r2SCAN gives an O atom (bonded to 1 Ga and 3 Zn; 3.38 Å from the defect) at interstitial H (charge -1; as a hydroxyl; nearest metals Ga at 2.3 Å, Zn at 2.4 Å, In at 2.6 Å, Zn at 2.9 Å and In at 3.0 Å) in low-density amorphous InGaZnO4 (4.75 g/cm³) (remark: such values missed their lab check; a learned potential made the glass; metals trap two of the electrons, and in HSE06 such forms are almost never as stable as charge +1) a C_Q (e²qQ/h) of ¹⁷O of -1.51 MHz and an asymmetry parameter η of the electric field gradient tensor of 0.78.